DFT results

compound, system, theory, remark, quadrupole coupling constant C_Q of ¹¹⁵In [MHz]
amorphous InGaZnO4 cooled from the melt at 270 K/ps, "In atom (bonded to 5 O; 3.91 Å from the defect) at an O vacancy holding one H (charge -1; as H on metal; the missing O was bonded to 1 In, 1 Ga and 1 Zn; nearest metals Zn at 1.5 Å, Ga at 2.0 Å, In at 2.8 Å, In at 3.2 Å and Ga at 3.3 Å)", LAK on r2SCAN geometries, "such values missed their lab check, which had only other elements; a learned potential made the glass; it may ionize in a larger cell; metals trap two of the electrons, and in HSE06 such forms are almost never as stable as charge +1", -248